Simulation summary

With DFT (PBEsol), we obtain for a random distribution of interstitial nitrogen in hexagonal Co (P6_3/mmc, no. 194) (3.1 per 100 lattice sites, begun with parallel moments) an average magnitude of the atomic magnetic moments of 1.47 Bohr magnetons and a maximum absolute atomic magnetic moment of 1.70 Bohr magnetons.